## CdLiCl3 (C2/m)
vdW-DF3-opt1 results
average electron effective mass: 0.47 m0

## MgGa2Te4 (Ama2)
r2SCAN results
average electron effective mass: 0.14 m0

## IrCaNaH6 (P4/nmm), +0.8% (001) biaxial strain
LDA results
average electron effective mass: 0.53 m0

## Ga2BaB2Se7 (R32)
TM results
average electron effective mass: 0.61 m0

## wolframite-type indium tantalate
r2SCAN results
average electron effective mass: 1.05 m0

## InHgTeI (P3m1), +0.8% (0001) biaxial strain
optB88-vdW results
average electron effective mass: 0.12 m0

## CdSb4Te7 (P-3m1)
HLE16 results
average electron effective mass: 0.14 m0

## C6H10Cl4N4Pt (P-1), at p = 1.5 GPa
optB88-vdW results
average electron effective mass: 2.37 m0

## Sc3InSTe5 (Cm)
r2SCAN results
average electron effective mass: 0.42 m0

## CuRbCs4Sb2 (R-3m)
HSE06 results
average electron effective mass: 0.20 m0

## GaBa2O3Br (P4/nmm)
PBEsol results
average electron effective mass: 0.34 m0

## Cd7Se5Te2 (R3m)
r2SCAN results
average electron effective mass: 0.08 m0

## ZrCaSeO6 (P312), -1.6% (11-20) biaxial strain
HSE06 results
average electron effective mass: 0.56 m0

## BeMnS2 (I-42d), at 1.5 GPa
HSE06 results
average electron effective mass: 0.80 m0

## stibnite antimony sulfide
TASK results
average electron effective mass: 0.43 m0

## Al4In2As5Sb (P3m1), -0.5% (0001) biaxial strain
HSE06 results
average electron effective mass: 0.11 m0

## RbKAgSb (P-6m2)
TASK results
average electron effective mass: 0.08 m0

## KRhSe2 (R-3m)
mBJ results
average electron effective mass: 0.45 m0

## PbLi2GeS3Se (Cm)
HSE06 results
average electron effective mass: 0.38 m0

## Sn3GeO8 (Pmmm), -1% (010) biaxial strain
r2SCAN results
average electron effective mass: 0.22 m0

## SnSi3O6 (R3)
SCAN results
average electron effective mass: 1.39 m0

## BaGe3Te4 (Pm), -0.75% (100) biaxial strain
LDA results
average electron effective mass: 0.27 m0

## Ca2SrTe3 (P-3m1)
PBEsol results
average electron effective mass: 0.33 m0

## Ti2P2O9 (P21/c), +0.8% uniaxial strain along [010]
LDA results
remark: doubtful
average electron effective mass: 4.59 m0